Computed values

formula  symmetry  theory  c-axis resistivity scaling figure of merit (ρ$_{0λ}$) [10⁻¹⁶ Ω m²]
trigonal AuCuSnBi  No. 156  DFT-PBEsol  12.10
trigonal NbWCN  No. 156  DFT-PBEsol  55.09
NiAs-type vanadium monophosphide  No. 194  DFT-PBE  12.81
TaWMoP3  P3m1  DFT-PBEsol  10.88
tetragonal LaRu$_2$As$_2$  No. 139  DFT-PBE  8.731
NbP  P-6m2  DFT-PBEsol  32.56
YNi2P2C  I4/mmm  DFT-PBE  12.29
rhombohedral ordered Hf$_{0.5}$Zr$_{0.5}$C  No. 166  DFT-PBEsol  30.57